Simulation summary

a-In-Zn-O (cation ratio In:Zn = 1:3), Zn atom (neighbours O at 1.98, 1.99 and 2.08 Å; H at 1.58 Å; nearest metal Zn at 3.00 Å; 1.58 Å from the defect) at an O vacancy holding one H (charge -1; as H on metal; the missing O was bonded to 2 In and 2 Zn; nearest metals Zn at 2.1 Å, In at 2.2 Å, In at 2.3 Å, Zn at 2.8 Å and Zn at 3.0 Å); r²SCAN (remark: not checked against measurements; a learned potential made the glass; it may ionize in a larger cell; metals trap two of the electrons, and in HSE06 such forms are almost never as stable as charge +1; without the cell's charged background, about 0.2 eV higher per unit of positive charge; with the core hole its sign may differ); initial-state Zn 1s core-level binding energy shift relative to the Zn average in the defect-free film 0.40 eV; change in the atom's initial-state Zn 1s binding energy on introducing the defect 0.14 eV
a-In–Ga–Zn–O with cation ratio In:Ga:Zn = 1:3:6, Zn atom (bonded to 3 O; to 4 O without the defect; 2.99 Å from the defect) at an O vacancy holding two H (charge +2; as one H on metal and a hydroxyl; the missing O was bonded to 3 In and 1 Zn; nearest metals In at 2.2 Å, In at 2.4 Å, Zn at 2.5 Å, In at 3.1 Å and In at 3.2 Å); r²SCAN (remark: not checked against measurements; a learned potential made the glass; without the cell's charged background, about 0.2 eV higher per unit of positive charge; with the core hole its sign may differ); initial-state Zn 1s core-level binding energy shift relative to the Zn average in the defect-free film 0.70 eV; change in the atom's initial-state Zn 1s binding energy on introducing the defect 0.36 eV
a-In-Zn-O (cation ratio In:Zn = 2:1), Zn atom (bonded to 4 O; to 5 O without the defect; 2.31 Å from the defect) at an O vacancy (charge +2; the missing O was bonded to 4 In and 1 Zn; nearest metals Zn at 2.3 Å, In at 2.4 Å, In at 2.4 Å, In at 2.5 Å and In at 2.8 Å); r²SCAN (remark: not checked against measurements; a learned potential made the glass; includes a lasting rearrangement of the glass; without the cell's charged background, about 0.2 eV higher per unit of positive charge; with the core hole its sign may differ); initial-state Zn 1s core-level binding energy shift relative to the Zn average in the defect-free film -0.06 eV; change in the atom's initial-state Zn 1s binding energy on introducing the defect -0.03 eV
a-In-Zn-O (cation ratio In:Zn = 1:2), Zn atom (bonded to 5 O; to 6 O without the defect; 2.30 Å from the defect) at an O vacancy holding one H (charge -1; as H on metal; the missing O was bonded to 4 Zn; nearest metals Zn at 1.7 Å, Zn at 1.8 Å, Zn at 2.3 Å, Zn at 3.2 Å and Zn at 3.4 Å); r²SCAN (remark: not checked against measurements; a learned potential made the glass; it may ionize in a larger cell; metals trap two of the electrons, and in HSE06 such forms are almost never as stable as charge +1; includes a lasting rearrangement of the glass; without the cell's charged background, about 0.2 eV higher per unit of positive charge; with the core hole its sign may differ); initial-state Zn 1s core-level binding energy shift relative to the Zn average in the defect-free film 0.44 eV; change in the atom's initial-state Zn 1s binding energy on introducing the defect 0.48 eV